Calculated properties

With r2SCAN on HSE06 geometries, we obtain for a tungsten substitutional on titanium in rutile titanium(IV) oxide (P42/mnm, tetragonal) (charge 0, spin 1, about Cs symmetry, nucleus: Ti with 6 O at 1.88 to 2.01 Å, 2.89 Å from the atom with the most spin) (remark: not checked against measurements) a quadrupole coupling eQVzz/h of ⁴⁷Ti of 20.6 MHz.
Calculations on a titanium substitutional on gallium in beta-gallia (C2/m, monoclinic) (charge 0, spin 1/2, on the Ga site with 6 O at a mean 2.00 Å, about Cs symmetry, nucleus: Ti with 6 O at 1.96 to 2.14 Å, part of the defect and with the most spin) with r2SCAN on HSE06 geometries (remark: not checked against measurements) yield a quadrupole coupling eQVzz/h of ⁴⁷Ti of 32.8 MHz.
Calculations on C on O's site next to Ti on Hf's site in HfO2 (Pca21) (charge +1, spin 1/2, on the O site with 3 Hf at a mean 2.10 Å, about C1 symmetry, nucleus: Ti with 6 O at 1.92 to 2.20 Å and 1 C at 1.94 Å, part of the defect, 1.94 Å from the atom with the most spin) with hybrid DFT (HSE06) (remark: not checked against measurements; this charge is never the stable one; the electron may be partly the host's own) yield a quadrupole coupling eQVzz/h of ⁴⁷Ti of -55.4 MHz and a field-gradient asymmetry η of 0.56.
With r2SCAN on HSE06 geometries, we obtain for Ti on Hf's site in HfSiO4 (I41/amd) (charge -1, spin 1/2, about D2d symmetry, nucleus: Ti with 8 O at 2.12 to 2.27 Å, part of the defect and with the most spin) (remark: not checked against measurements) a quadrupole coupling eQVzz/h of ⁴⁷Ti of 77.2 MHz.
With DD-PBE0 on HSE06 geometries, we obtain for Ga on Hf's site next to Ti on Hf's site in HfZrO4 (Pc) (polar orthorhombic phase, Hf and Zr in alternate (001) planes, charge 0, spin 1/2, about C1 symmetry, nucleus: Ti with 7 O at 1.85 to 2.38 Å, part of the defect, 1.85 Å from the atom with the most spin) (remark: not checked against measurements; a lower, rearranged state exists; the sign means little, as η is near 1) a quadrupole coupling eQVzz/h of ⁴⁷Ti of -41.4 MHz.
Calculations on the hafnium-titanium pair (Hf_Al–Ti_Al) in wurtzite aluminium nitride (P63mc, hexagonal) (charge -1, spin 3/2, about C1 symmetry, nucleus: Ti with 4 N at 2.07 to 2.18 Å, part of the defect and with the most spin) with r2SCAN on HSE06 geometries (remark: not checked against measurements; the ground state is unsure) yield a quadrupole coupling eQVzz/h of ⁴⁷Ti of -19.2 MHz.
With hybrid DFT (HSE06), we obtain for the titanium-yttrium pair (Ti_Zr–Y_Zr) in monoclinic zirconium oxide (P21/c, monoclinic) (charge 0, spin 1/2, about C1 symmetry, nucleus: Ti with 6 O at 1.85 to 2.14 Å, part of the defect, 2.85 Å from the atom with the most spin) (remark: not checked against measurements; a lower, rearranged state exists) a quadrupole coupling eQVzz/h of ⁴⁷Ti of -14.1 MHz and a field-gradient asymmetry η of 0.86.